At the r2SCAN+D3(BJ) level, 15R-silicon carbide (-0.8% biaxial strain in the (11-20) plane) shows a computed lowest direct bandgap of 3.677 eV. In the lab, unstrained SiC (cubic, F-43m) shows a smallest direct gap of 6.0 eV (300 K).